compound  system  method  remark  activation barrier (from the adsorbed state) [eV]  transition-state energy (relative to the separated reactants) [eV]
bare TiN(100)  reaction Mo(CO)6 → Mo(CO)5* + CO*, 1.16 nm² cell  rev-vdW-DF2//r2SCAN+rVV10  r2SCAN+rVV10 missed its lab check on barriers; a higher saddle may lie on the way; an unconfirmed saddle  0.53  -0.57